crystal; space group; case; theory; result
CdGa4Bi4Te; R3m; (11-20)-plane biaxial strain: +3%, cell clamped out of plane; HISS+SOC; "energy relative to the unstrained cell 17.24 meV/atom; mean in-plane stress, positive in tension 2.521 GPa"
rock-salt chromium monocarbide; -; (110)-plane biaxial strain: +0.8%; PET-OMat-S (machine-learned potential); "energy relative to the unstrained cell 2.027 meV/atom; mean in-plane stress, positive in tension 4.692 GPa"
CaMnF6; R-3; (0001)-plane biaxial strain: +1%; SevenNet-l3i5 (machine-learned potential); "energy relative to the unstrained cell 0.009 meV/atom; mean in-plane stress, positive in tension 0.014 GPa"
B5P3AsSb; R3m; +5.4% shear strain between [1-100] and [0001]; PET-OMat-S (machine-learned potential); "energy relative to the unstrained cell 12.84 meV/atom; shear stress 5.413 GPa"
CdZn4Se4Te; R3m; (11-20)-plane biaxial strain: +1.6%, cell clamped out of plane; SevenNet-l3i5 (machine-learned potential); "energy relative to the unstrained cell 4.765 meV/atom; mean in-plane stress, positive in tension 1.778 GPa"
Li2Ga2S3Se; C2; +4.5% shear strain between [001] and [010]; PBEsol; "energy relative to the unstrained cell 2.905 meV/atom; shear stress 1.013 GPa"
Al3PAsSb; C222; -3% uniaxial strain along [010], other dimensions held; PBEsol; "energy relative to the unstrained cell 6.972 meV/atom; uniaxial stress, positive in tension -3.059 GPa"
MgAu2F8; C2/m; (001)-plane biaxial strain: -4.5%; rVV10; "energy relative to the unstrained cell 28.03 meV/atom; mean in-plane stress, positive in tension -7.907 GPa"
BiIn2SbTe6; Cm; +2.25% shear deformation between [100] and [010]; r2SCAN+D3(BJ); "energy relative to the unstrained cell 0.452 meV/atom; shear stress 0.195 GPa"
NaMgBN2; I-4m2; -0.75% uniaxial strain along [001]; PBEsol; "energy relative to the unstrained cell 0.186 meV/atom; uniaxial stress, positive in tension -0.532 GPa"
Sr2CdO3; Imm2; (001)-plane biaxial strain: +1.6%; PBEsol; "energy relative to the unstrained cell 4.565 meV/atom; mean in-plane stress, positive in tension 2.885 GPa"
ZnGa4P4S; R3m; (11-20)-plane biaxial strain: +1%; MACE-MPA-0 (machine-learned potential); "energy relative to the unstrained cell 1.898 meV/atom; mean in-plane stress, positive in tension 1.451 GPa"